Relaxed structures from a DFT study of the reaction O-H* + SiH3(NiPr2) → O-SiH3* + HNiPr2 (first ligand exchange) on AlN(10-10), with one OH on each top Al and one H on each top N

They can include metastable forms and reference structures, such as a clean host or a free molecule. Learned potentials proposed many of the starting structures, and made any amorphous part.

A slab (Al48H26N48O12Si), relaxed in r2SCAN+rVV10 with the first 66 atoms held:
135
Lattice="10.556 0 0 -4.6852 8.7729 0 0 0 32.5" pbc="T T F"
H 3.759 1.331 6
H 6.495 2.793 6.001
H -1.322 4.256 6
H 1.415 5.717 6.001
H 4.154 7.18 6
H -3.665 8.642 6.001
O 1.744 0.235 6.521
O 4.482 1.697 6.521
O 7.219 3.159 6.521
O -0.599 4.622 6.521
O 2.139 6.083 6.521
O 4.877 7.546 6.521
H 8.129 1.276 7.295
H 0.311 2.738 7.295
H 3.049 4.2 7.295
H 5.787 5.662 7.295
H -2.032 7.125 7.295
H 0.706 8.587 7.295
Al 1.382 0.71 8.15
N 8.305 0.917 8.241
Al 4.12 2.172 8.15
N 0.487 2.38 8.241
Al 6.857 3.634 8.15
N 3.225 3.842 8.241
Al -0.961 5.096 8.15
N 5.963 5.304 8.241
Al 1.777 6.558 8.15
N -1.856 6.766 8.241
Al 4.515 8.021 8.15
N 0.882 8.228 8.241
Al 6.636 0.75 9.088
N 3.014 0.944 9.072
Al -1.182 2.212 9.088
N 5.751 2.406 9.072
Al 1.556 3.675 9.088
N 8.489 3.868 9.072
Al 4.293 5.137 9.088
N 0.671 5.33 9.072
Al -3.525 6.599 9.088
N 3.409 6.792 9.072
Al -0.787 8.061 9.088
N -4.409 8.254 9.072
Al 0 -0.001 10.861
N 6.924 0.212 10.868
Al 2.738 1.462 10.861
N -0.894 1.675 10.868
Al 5.475 2.924 10.861
N 1.844 3.137 10.868
Al -2.343 4.386 10.861
N 4.582 4.599 10.868
Al 0.395 5.848 10.861
N -3.237 6.061 10.868
Al 3.133 7.31 10.861
N -0.499 7.523 10.868
Al 5.278 0.001 11.768
N 1.645 0.212 11.762
Al 8.015 1.463 11.768
N 4.383 1.675 11.762
Al 0.197 2.925 11.768
N 7.121 3.137 11.762
Al 2.935 4.387 11.768
N -0.697 4.599 11.762
Al 5.673 5.849 11.768
N 2.041 6.061 11.762
Al -2.145 7.311 11.768
N 4.778 7.523 11.762
Al 1.369 0.73 13.554
N 8.295 0.944 13.554
Al 4.105 2.194 13.552
N 0.476 2.405 13.557
Al 6.843 3.656 13.553
N 3.21 3.866 13.555
Al -0.974 5.118 13.552
N 5.95 5.329 13.559
Al 1.764 6.58 13.551
N -1.868 6.793 13.56
Al 4.502 8.042 13.551
N 0.87 8.254 13.555
N 3.41 6.791 14.449
Al 6.648 0.733 14.452
N 3.015 0.945 14.458
Al -1.171 2.193 14.455
N 5.75 2.405 14.454
Al 1.567 3.654 14.458
N -2.065 3.868 14.452
Al 4.302 5.115 14.455
N 0.672 5.328 14.453
Al 7.042 6.577 14.463
Al -0.774 8.043 14.459
N -4.408 8.252 14.454
Al 10.545 0.016 16.234
N 6.93 0.218 16.231
Al 2.729 1.48 16.239
N -0.892 1.674 16.241
Al 5.465 2.944 16.235
Al 8.202 4.405 16.233
N 4.567 4.592 16.239
Al 0.383 5.873 16.231
Al 3.124 7.335 16.227
N -0.494 7.529 16.246
N 1.843 3.137 16.251
N 7.318 6.059 16.254
N 1.659 0.185 17.083
N 4.396 1.653 17.097
N 7.138 3.11 17.076
N -0.682 4.577 17.083
N 2.051 6.044 17.081
N 4.793 7.491 17.081
Al 8.027 1.44 17.162
Al 0.203 2.9 17.164
Al 2.936 4.378 17.164
Al 5.68 5.815 17.177
Al -2.13 7.289 17.168
Al 0.617 8.751 17.172
H 1.457 0.528 18.029
H 6.953 3.475 18.019
H -0.874 4.918 18.031
H 1.839 6.438 18.008
H 4.598 7.842 18.026
H 4.227 1.963 18.06
O 8.233 0.873 18.789
O 0.351 2.31 18.791
O 3.175 3.863 18.816
O 5.949 5.248 18.785
O -1.832 6.794 18.779
O 0.95 8.217 18.782
H 5.222 4.798 19.225
H 1.693 8.644 19.228
H 8.946 1.274 19.301
H 1.06 2.643 19.347
H 2.891 4.388 19.565
Si -1.686 7.239 20.331
H -1.6 8.723 20.456
H -0.481 6.624 20.943
H -2.874 6.794 21.105

A slab (Al48H26N48O12Si), relaxed in r2SCAN+rVV10 with the first 66 atoms held:
135
Lattice="10.556 0 0 -4.6852 8.7729 0 0 0 32.5" pbc="T T F"
H 3.759 1.331 6
H 6.495 2.793 6.001
H -1.322 4.256 6
H 1.415 5.717 6.001
H 4.154 7.18 6
H -3.665 8.642 6.001
O 1.744 0.235 6.521
O 4.482 1.697 6.521
O 7.219 3.159 6.521
O -0.599 4.622 6.521
O 2.139 6.083 6.521
O 4.877 7.546 6.521
H 8.129 1.276 7.295
H 0.311 2.738 7.295
H 3.048 4.2 7.295
H 5.787 5.662 7.295
H -2.032 7.125 7.295
H 0.706 8.587 7.295
Al 1.382 0.71 8.15
N 8.305 0.917 8.241
Al 4.12 2.172 8.15
N 0.487 2.38 8.241
Al 6.857 3.634 8.15
N 3.225 3.842 8.241
Al -0.961 5.096 8.15
N 5.963 5.304 8.241
Al 1.777 6.558 8.15
N -1.856 6.766 8.241
Al 4.515 8.02 8.15
N 0.882 8.228 8.241
Al 6.636 0.75 9.088
N 3.014 0.944 9.072
Al -1.182 2.212 9.088
N 5.751 2.406 9.072
Al 1.556 3.675 9.088
N 8.489 3.868 9.072
Al 4.293 5.137 9.088
N 0.671 5.33 9.072
Al -3.525 6.599 9.088
N 3.409 6.792 9.072
Al -0.787 8.061 9.088
N -4.409 8.254 9.072
N 6.924 0.212 10.868
Al 2.738 1.462 10.861
N -0.894 1.675 10.868
Al 5.475 2.924 10.861
N 1.844 3.137 10.868
Al -2.343 4.386 10.861
N 4.582 4.599 10.868
Al 0.395 5.848 10.861
N -3.237 6.061 10.868
Al 3.133 7.31 10.861
N -0.499 7.523 10.868
Al -4.685 8.772 10.861
Al 5.278 0 11.768
N 1.645 0.212 11.762
Al 8.015 1.463 11.768
N 4.383 1.674 11.762
Al 0.197 2.925 11.768
N 7.121 3.137 11.762
Al 2.935 4.387 11.768
N -0.697 4.599 11.762
Al 5.673 5.849 11.768
N 2.041 6.061 11.762
Al -2.145 7.311 11.768
N 4.778 7.523 11.762
Al 1.369 0.731 13.552
N 8.294 0.944 13.555
Al 4.106 2.193 13.552
N 0.475 2.406 13.556
Al 6.844 3.656 13.552
N 3.212 3.867 13.556
Al -0.974 5.118 13.553
N 5.95 5.33 13.557
Al 1.764 6.58 13.552
N -1.869 6.792 13.559
Al 4.501 8.042 13.552
N 0.869 8.254 13.558
Al 6.648 0.732 14.456
N 3.015 0.942 14.453
Al -1.171 2.194 14.457
N 5.752 2.405 14.451
Al 1.566 3.655 14.457
N -2.066 3.868 14.454
Al 4.304 5.116 14.457
N 0.671 5.33 14.453
Al 7.041 6.578 14.459
N 3.41 6.791 14.451
Al -0.775 8.041 14.461
N -4.408 8.254 14.453
Al -0.011 0.021 16.231
N 6.929 0.215 16.238
Al 2.729 1.483 16.232
N -0.893 1.677 16.243
Al 5.464 2.943 16.232
N 1.842 3.137 16.242
Al 8.201 4.406 16.234
N 4.579 4.597 16.243
Al 0.388 5.869 16.234
N 7.315 6.06 16.248
Al 3.123 7.331 16.231
N -0.5 7.522 16.253
N 1.659 0.189 17.08
N 4.398 1.647 17.079
N 7.134 3.112 17.08
N -0.683 4.576 17.083
N 2.057 6.036 17.078
N 4.794 7.499 17.08
Al 8.027 1.44 17.165
Al 0.209 2.901 17.165
Al 2.942 4.362 17.168
Al 5.676 5.824 17.17
Al -2.139 7.293 17.162
Al 0.611 8.752 17.171
H 1.46 0.546 18.023
H 4.197 1.99 18.026
H 6.933 3.448 18.029
H -0.86 4.903 18.038
H 1.857 6.389 18.022
H 4.587 7.849 18.023
O 8.238 0.883 18.794
O 0.399 2.335 18.794
O 3.112 3.778 18.792
O 5.795 5.223 18.794
O -1.954 6.773 18.792
O 0.877 8.201 18.786
H 8.951 1.283 19.305
H 1.113 2.726 19.311
H 3.817 4.174 19.317
H 1.594 8.61 19.284
H 6.383 5.64 19.429
Si -1.64 7.163 20.339
H -1.547 8.632 20.542
H -0.418 6.491 20.838
H -2.791 6.672 21.156

A slab (Al48H26N48O12Si), relaxed in r2SCAN+rVV10 with the first 66 atoms held:
135
Lattice="10.556 0 0 -4.6852 8.7729 0 0 0 32.5" pbc="T T F"
H 3.759 1.331 6
H 6.495 2.793 6.001
H -1.322 4.256 6
H 1.415 5.717 6.001
H 4.154 7.18 6
H -3.665 8.642 6.001
O 1.744 0.235 6.521
O 4.482 1.697 6.521
O 7.219 3.159 6.521
O -0.599 4.622 6.521
O 2.139 6.083 6.521
O 4.877 7.546 6.521
H 8.129 1.276 7.295
H 0.311 2.738 7.295
H 3.049 4.2 7.295
H 5.787 5.662 7.295
H -2.032 7.125 7.295
H 0.706 8.587 7.295
Al 1.382 0.71 8.15
N 8.305 0.917 8.241
Al 4.12 2.172 8.15
N 0.487 2.38 8.241
Al 6.857 3.634 8.15
N 3.225 3.842 8.241
Al -0.961 5.096 8.15
N 5.963 5.304 8.241
Al 1.777 6.558 8.15
N -1.856 6.766 8.241
Al 4.515 8.021 8.15
N 0.882 8.228 8.241
Al 6.636 0.75 9.088
N 3.014 0.944 9.072
Al -1.182 2.212 9.088
N 5.751 2.406 9.072
Al 1.556 3.675 9.088
N 8.489 3.868 9.072
Al 4.293 5.137 9.088
N 0.671 5.33 9.072
Al -3.525 6.599 9.088
N 3.409 6.792 9.072
Al -0.787 8.061 9.088
N -4.409 8.254 9.072
Al 0 -0.001 10.861
N 6.924 0.212 10.868
Al 2.738 1.462 10.861
N -0.894 1.675 10.868
Al 5.475 2.924 10.861
N 1.844 3.137 10.868
Al -2.343 4.386 10.861
N 4.582 4.599 10.868
Al 0.395 5.848 10.861
N -3.237 6.061 10.868
Al 3.133 7.31 10.861
N -0.499 7.523 10.868
Al 5.278 0.001 11.768
N 1.645 0.212 11.762
Al 8.015 1.463 11.768
N 4.383 1.675 11.762
Al 0.197 2.925 11.768
N 7.121 3.137 11.762
Al 2.935 4.387 11.768
N -0.697 4.599 11.762
Al 5.673 5.849 11.768
N 2.041 6.061 11.762
Al -2.145 7.311 11.768
N 4.778 7.523 11.762
Al 1.369 0.731 13.552
N 8.294 0.944 13.555
Al 4.106 2.193 13.552
N 0.475 2.406 13.556
Al 6.844 3.656 13.552
N 3.212 3.867 13.556
Al -0.975 5.118 13.552
N 5.95 5.33 13.557
Al 1.764 6.58 13.552
N -1.868 6.792 13.56
Al 4.501 8.042 13.551
N 0.869 8.254 13.559
Al 6.648 0.732 14.456
N 3.015 0.942 14.452
Al -1.171 2.194 14.456
N 5.752 2.405 14.451
Al 1.567 3.656 14.457
N -2.066 3.869 14.455
Al 4.304 5.116 14.457
N 0.671 5.33 14.453
Al 7.041 6.579 14.459
N 3.41 6.791 14.451
Al -0.775 8.04 14.463
N -4.409 8.253 14.452
Al 10.544 0.02 16.23
N 6.928 0.215 16.238
Al 2.73 1.483 16.231
N -0.894 1.676 16.241
Al 5.464 2.943 16.231
N 1.844 3.136 16.242
Al 8.2 4.408 16.234
N 4.58 4.598 16.243
Al 0.388 5.87 16.233
N 7.316 6.062 16.25
Al 3.122 7.33 16.231
N -0.501 7.522 16.256
N 1.657 0.192 17.077
N 4.399 1.647 17.079
N 7.135 3.112 17.08
N -0.681 4.574 17.078
N 2.057 6.035 17.079
N 4.794 7.499 17.08
Al 8.027 1.44 17.164
Al 0.21 2.897 17.161
Al 2.944 4.362 17.169
Al 5.677 5.824 17.17
Al -2.141 7.297 17.169
Al 0.611 8.752 17.171
H 1.461 0.539 18.023
H 4.197 1.993 18.025
H 6.932 3.448 18.028
H -0.841 4.879 18.042
H 1.857 6.387 18.023
H 4.588 7.849 18.023
O 8.236 0.88 18.793
O 0.389 2.342 18.794
O 3.123 3.78 18.791
O 5.802 5.219 18.793
O -1.989 6.814 18.808
O 0.876 8.196 18.785
H 8.946 1.285 19.305
H 1.087 2.746 19.322
H 3.831 4.177 19.311
H 1.591 8.602 19.288
H 6.405 5.63 19.418
H -0.134 5.804 20.254
Si -1.356 6.655 20.293
H -1.068 7.945 20.958
H -2.367 5.93 21.119

A slab (Al48C6H41N49O12Si), relaxed in r2SCAN+rVV10 with the first 66 atoms held:
157
Lattice="10.556 0 0 -4.6852 8.7729 0 0 0 32.5" pbc="T T F"
H 3.759 1.331 6
H 6.495 2.793 6.001
H -1.322 4.256 6
H 1.415 5.717 6.001
H 4.154 7.18 6
H -3.665 8.642 6.001
O 1.744 0.235 6.521
O 4.482 1.697 6.521
O 7.219 3.159 6.521
O -0.599 4.622 6.521
O 2.139 6.083 6.521
O 4.877 7.546 6.521
H 8.129 1.276 7.295
H 0.311 2.738 7.295
H 3.049 4.2 7.295
H 5.787 5.662 7.295
H -2.032 7.125 7.295
H 0.706 8.587 7.295
Al 1.382 0.71 8.15
N 8.305 0.917 8.241
Al 4.12 2.172 8.15
N 0.487 2.38 8.241
Al 6.857 3.634 8.15
N 3.225 3.842 8.241
Al -0.961 5.096 8.15
N 5.963 5.304 8.241
Al 1.777 6.558 8.15
N -1.856 6.766 8.241
Al 4.515 8.021 8.15
N 0.882 8.228 8.241
Al 6.636 0.75 9.088
N 3.014 0.944 9.072
Al -1.182 2.212 9.088
N 5.751 2.406 9.072
Al 1.556 3.675 9.088
N 8.489 3.868 9.072
Al 4.293 5.137 9.088
N 0.671 5.33 9.072
Al -3.525 6.599 9.088
N 3.409 6.792 9.072
Al -0.787 8.061 9.088
N -4.409 8.254 9.072
Al 0 -0.001 10.861
N 6.924 0.212 10.868
Al 2.738 1.462 10.861
N -0.894 1.675 10.868
Al 5.475 2.924 10.861
N 1.844 3.137 10.868
Al -2.343 4.386 10.861
N 4.582 4.599 10.868
Al 0.395 5.848 10.861
N -3.237 6.061 10.868
Al 3.133 7.31 10.861
N -0.499 7.523 10.868
Al 5.278 0.001 11.768
N 1.645 0.212 11.762
Al 8.015 1.463 11.768
N 4.383 1.675 11.762
Al 0.197 2.925 11.768
N 7.121 3.137 11.762
Al 2.935 4.387 11.768
N -0.697 4.599 11.762
Al 5.673 5.849 11.768
N 2.041 6.061 11.762
Al -2.145 7.311 11.768
N 4.778 7.523 11.762
Al 4.501 8.042 13.55
Al 1.37 0.732 13.552
N 8.295 0.944 13.555
Al 4.105 2.193 13.552
N 0.477 2.407 13.558
Al 6.844 3.656 13.551
N 3.21 3.866 13.557
Al -0.974 5.118 13.553
N 5.95 5.329 13.555
Al 1.762 6.58 13.552
N -1.866 6.793 13.56
N 0.867 8.253 13.56
N 5.752 2.405 14.45
N 3.41 6.791 14.448
N -4.409 8.254 14.449
Al 6.648 0.733 14.452
N 3.015 0.942 14.456
Al -1.17 2.194 14.456
Al 1.566 3.656 14.462
N -2.066 3.867 14.451
Al 4.304 5.116 14.455
N 0.671 5.331 14.457
Al 7.041 6.579 14.455
Al -0.776 8.04 14.469
Al -0.01 0.018 16.228
N 6.931 0.217 16.232
Al 2.728 1.482 16.235
N -0.891 1.675 16.244
Al 5.464 2.944 16.229
Al -2.356 4.409 16.229
N 4.578 4.597 16.239
Al 0.384 5.869 16.239
N 7.314 6.061 16.238
Al 3.123 7.331 16.226
N 1.843 3.138 16.254
N -0.501 7.525 16.269
N 1.657 0.189 17.08
N 4.398 1.649 17.082
N 7.135 3.112 17.076
N -0.686 4.574 17.08
N 2.058 6.037 17.077
N 4.794 7.497 17.075
Al 8.028 1.442 17.158
Al 0.203 2.904 17.168
Al 2.948 4.365 17.17
Al 5.68 5.822 17.162
Al -2.148 7.284 17.181
Al 0.617 8.756 17.17
H 1.442 0.543 18.019
H 4.205 1.997 18.028
H 6.935 3.456 18.022
H -0.894 4.916 18.027
H 1.873 6.394 18.022
H 4.597 7.837 18.023
O 8.232 0.886 18.794
O 0.377 2.333 18.8
O 3.173 3.823 18.806
O 5.834 5.238 18.792
O -2.063 6.649 18.78
O 0.956 8.257 18.794
H 1.747 8.658 19.182
H 8.956 1.28 19.294
H 1.061 2.737 19.343
H 3.921 4.226 19.266
H 6.558 5.635 19.293
H -1.594 6.999 19.559
H 0.377 5.921 19.707
H 2.31 0.358 19.974
H -0.507 4.732 20.687
C 0.313 5.455 20.69
H 4.649 0.173 20.843
H 2.916 1.824 20.754
C 2.623 0.787 20.927
H 1.244 4.912 20.873
H -3.756 7.264 21.212
C 3.797 0.015 21.512
N -1.128 7.324 21.491
H 1.754 0.791 21.591
H -2.621 5.208 21.748
H 0.931 7.24 21.66
C 0.104 6.529 21.753
Si -2.654 6.669 22.003
H 4.34 1.626 22.847
C 4.152 0.551 22.897
C 0.154 5.92 23.154
H 5.051 0.078 23.294
H -0.595 5.132 23.266
H 1.131 5.467 23.335
H -2.982 6.873 23.444
H 3.334 0.382 23.602
H -0.024 6.67 23.926

A slab (Al48C6H41N49O12Si), relaxed in r2SCAN+rVV10 with the first 66 atoms held:
157
Lattice="10.556 0 0 -4.6852 8.7729 0 0 0 32.5" pbc="T T F"
H 3.759 1.331 6
H 6.495 2.793 6.001
H -1.322 4.256 6
H 1.415 5.717 6.001
H 4.154 7.18 6
H -3.665 8.642 6.001
O 1.744 0.235 6.521
O 4.482 1.697 6.521
O 7.219 3.159 6.521
O -0.599 4.622 6.521
O 2.139 6.083 6.521
O 4.877 7.546 6.521
H 8.129 1.276 7.295
H 0.311 2.738 7.295
H 3.049 4.2 7.295
H 5.787 5.662 7.295
H -2.032 7.125 7.295
H 0.706 8.587 7.295
Al 1.382 0.71 8.15
N 8.305 0.917 8.241
Al 4.12 2.172 8.15
N 0.487 2.38 8.241
Al 6.857 3.634 8.15
N 3.225 3.842 8.241
Al -0.961 5.096 8.15
N 5.963 5.304 8.241
Al 1.777 6.558 8.15
N -1.856 6.766 8.241
Al 4.515 8.021 8.15
N 0.882 8.228 8.241
Al 6.636 0.75 9.088
N 3.014 0.944 9.072
Al -1.182 2.212 9.088
N 5.751 2.406 9.072
Al 1.556 3.675 9.088
N 8.489 3.868 9.072
Al 4.293 5.137 9.088
N 0.671 5.33 9.072
Al -3.525 6.599 9.088
N 3.409 6.792 9.072
Al -0.787 8.061 9.088
N -4.409 8.254 9.072
Al 0 -0.001 10.861
N 6.924 0.212 10.868
Al 2.738 1.462 10.861
N -0.894 1.675 10.868
Al 5.475 2.924 10.861
N 1.844 3.137 10.868
Al -2.343 4.386 10.861
N 4.582 4.599 10.868
Al 0.395 5.848 10.861
N -3.237 6.061 10.868
Al 3.133 7.31 10.861
N -0.499 7.523 10.868
Al 5.278 0.001 11.768
N 1.645 0.212 11.762
Al 8.015 1.463 11.768
N 4.383 1.675 11.762
Al 0.197 2.925 11.768
N 7.121 3.137 11.762
Al 2.935 4.387 11.768
N -0.697 4.599 11.762
Al 5.673 5.849 11.768
N 2.041 6.061 11.762
Al -2.145 7.311 11.768
N 4.778 7.523 11.762
Al 1.368 0.731 13.552
N 8.293 0.944 13.558
Al 4.106 2.193 13.552
N 0.475 2.406 13.558
Al 6.843 3.656 13.552
N 3.212 3.867 13.557
Al -0.975 5.118 13.552
N 5.949 5.33 13.556
Al 1.763 6.58 13.552
N -1.868 6.792 13.558
Al 4.501 8.042 13.552
N 0.87 8.254 13.558
Al 6.647 0.731 14.459
N 3.014 0.942 14.452
Al -1.171 2.193 14.459
N 5.753 2.405 14.453
Al 1.567 3.656 14.458
N 8.489 3.866 14.451
Al 4.304 5.117 14.457
N 0.672 5.33 14.453
Al 7.04 6.579 14.456
N 3.409 6.792 14.452
Al -0.775 8.041 14.459
N -4.409 8.254 14.451
Al -0.011 0.02 16.231
N 6.925 0.214 16.246
Al 2.727 1.483 16.231
N -0.894 1.676 16.248
Al 5.465 2.945 16.233
N 1.844 3.138 16.244
Al 8.201 4.406 16.231
N 4.581 4.599 16.244
Al 0.385 5.867 16.233
N 7.315 6.06 16.241
Al 3.122 7.331 16.232
N -0.497 7.524 16.248
N 1.661 0.187 17.078
N 4.397 1.65 17.077
N 7.135 3.112 17.083
N -0.684 4.572 17.076
N 2.056 6.035 17.082
N 4.792 7.499 17.077
Al 8.025 1.44 17.169
Al 0.209 2.903 17.167
Al 2.947 4.363 17.167
Al 5.68 5.827 17.166
Al -2.139 7.287 17.158
Al 0.603 8.753 17.17
H 1.463 0.53 18.025
H 4.197 1.996 18.023
H 6.941 3.458 18.031
H -0.896 4.922 18.018
H 1.857 6.381 18.029
H 4.595 7.842 18.025
O 8.221 0.871 18.799
O 0.422 2.344 18.797
O 3.152 3.786 18.792
O 5.85 5.266 18.799
O -1.969 6.685 18.772
O 0.819 8.211 18.804
H 8.916 1.284 19.323
H 1.147 2.743 19.293
H 3.864 4.188 19.303
H 6.545 5.676 19.328
H 1.549 8.612 19.29
H -1.308 7.07 19.356
H 0.447 5.494 19.814
H -1.504 3.788 20.122
H 1.954 5.841 20.672
H 7.434 4.151 20.754
C 0.945 5.44 20.784
C 8.404 3.71 20.997
H 1.043 4.388 21.062
H 8.242 2.651 21.213
H -1.993 8.225 21.274
H 6.814 6.533 21.452
H 0.17 7.28 21.502
C 0.17 6.235 21.832
N -1.243 5.834 21.907
Si -2.463 7.033 22.025
C -1.524 4.418 22.198
H -0.562 3.937 22.402
H 1.9 6.525 23.115
C 0.868 6.176 23.192
H 7.178 4.692 23.298
C 8.168 4.249 23.445
H -2.789 7.494 23.409
H 0.894 5.152 23.576
H 8.019 3.191 23.672
H 0.346 6.798 23.922
H -1.926 4.729 24.308

A slab (Al48C6H41N49O12Si), relaxed in r2SCAN+rVV10 with the first 66 atoms held:
157
Lattice="10.556 0 0 -4.6852 8.7729 0 0 0 32.5" pbc="T T F"
H 3.759 1.331 6
H 6.495 2.793 6.001
H -1.322 4.256 6
H 1.415 5.717 6.001
H 4.154 7.18 6
H -3.665 8.642 6.001
O 1.744 0.235 6.521
O 4.482 1.697 6.521
O 7.219 3.159 6.521
O -0.599 4.622 6.521
O 2.139 6.083 6.521
O 4.877 7.546 6.521
H 8.129 1.276 7.295
H 0.311 2.738 7.295
H 3.049 4.2 7.295
H 5.787 5.662 7.295
H -2.032 7.125 7.295
H 0.706 8.587 7.295
Al 1.382 0.71 8.15
N 8.305 0.917 8.241
Al 4.12 2.172 8.15
N 0.487 2.38 8.241
Al 6.857 3.634 8.15
N 3.225 3.842 8.241
Al -0.961 5.096 8.15
N 5.963 5.304 8.241
Al 1.777 6.558 8.15
N -1.856 6.766 8.241
Al 4.515 8.021 8.15
N 0.882 8.228 8.241
Al 6.636 0.75 9.088
N 3.014 0.944 9.072
Al -1.182 2.212 9.088
N 5.751 2.406 9.072
Al 1.556 3.675 9.088
N 8.489 3.868 9.072
Al 4.293 5.137 9.088
N 0.671 5.33 9.072
Al -3.525 6.599 9.088
N 3.409 6.792 9.072
Al -0.787 8.061 9.088
N -4.409 8.254 9.072
Al 0 -0.001 10.861
N 6.924 0.212 10.868
Al 2.738 1.462 10.861
N -0.894 1.675 10.868
Al 5.475 2.924 10.861
N 1.844 3.137 10.868
Al -2.343 4.386 10.861
N 4.582 4.599 10.868
Al 0.395 5.848 10.861
N -3.237 6.061 10.868
Al 3.133 7.31 10.861
N -0.499 7.523 10.868
Al 5.278 0.001 11.768
N 1.645 0.212 11.762
Al 8.015 1.463 11.768
N 4.383 1.675 11.762
Al 0.197 2.925 11.768
N 7.121 3.137 11.762
Al 2.935 4.387 11.768
N -0.697 4.599 11.762
Al 5.673 5.849 11.768
N 2.041 6.061 11.762
Al -2.145 7.311 11.768
N 4.778 7.523 11.762
Al 1.369 0.732 13.55
N 8.29 0.943 13.561
Al 4.108 2.194 13.553
N 0.478 2.407 13.554
Al 6.843 3.654 13.552
N 3.215 3.869 13.557
Al -0.974 5.118 13.551
N 5.948 5.328 13.556
Al 1.764 6.58 13.553
N -1.869 6.791 13.554
Al 4.5 8.042 13.553
N 0.872 8.256 13.56
N -2.066 3.867 14.449
N -4.407 8.253 14.448
Al 6.647 0.729 14.471
N 3.014 0.944 14.45
Al -1.169 2.196 14.451
N 5.753 2.404 14.457
Al 1.569 3.655 14.457
Al 4.304 5.118 14.461
N 0.673 5.328 14.451
Al 7.041 6.578 14.454
N 3.408 6.794 14.457
Al -0.778 8.041 14.454
Al -0.009 0.021 16.226
Al 2.729 1.48 16.23
N -0.883 1.681 16.231
Al 5.466 2.944 16.237
N 1.85 3.139 16.246
Al 8.201 4.405 16.228
N 4.581 4.599 16.249
Al 0.382 5.872 16.229
N 7.313 6.057 16.238
Al 3.121 7.331 16.239
N -0.506 7.521 16.234
N 6.921 0.214 16.273
N 1.662 0.185 17.077
N 4.397 1.652 17.086
N 7.138 3.11 17.081
N -0.683 4.574 17.074
N 2.052 6.036 17.082
N 4.795 7.5 17.077
Al 8.045 1.445 17.17
Al 0.212 2.906 17.158
Al 2.946 4.367 17.171
Al 5.682 5.828 17.168
Al -2.139 7.28 17.161
Al 0.585 8.743 17.185
H 1.465 0.524 18.025
H 4.183 2.005 18.026
H 6.947 3.455 18.029
H -0.887 4.919 18.02
H 1.844 6.384 18.026
H 4.607 7.858 18.021
O 8.411 0.95 18.788
O 0.43 2.363 18.797
O 3.153 3.813 18.807
O 5.868 5.273 18.804
O -1.998 6.68 18.787
O 0.653 8.086 18.771
H 9.201 1.36 19.168
H 1.158 2.758 19.292
H 3.887 4.208 19.295
H 6.597 5.671 19.296
H -1.282 7.087 19.29
H 0.917 8.452 19.64
H 5.858 2.005 19.77
H 3.037 7.424 20.018
H 0.726 6.215 20.476
H 6.915 3.103 20.656
C 6.15 2.332 20.77
H 7.648 0.896 21.06
C 3.184 7.273 21.09
H -1.415 8.116 21.236
H 5.286 2.793 21.251
H 3.553 6.259 21.255
H 3.962 7.961 21.418
C 0.962 6.258 21.542
N 1.173 8.727 21.484
C 6.723 1.165 21.567
H 1.476 5.336 21.818
C 1.865 7.452 21.84
Si 4.224 0.079 22.1
H 3.81 1.499 22.132
H 0.024 6.283 22.102
H 2.08 7.446 22.921
C 7.038 1.574 23.003
H 7.737 2.413 23.016
H 6.131 1.889 23.528
H -0.582 8.301 23.48
H 7.489 0.755 23.565
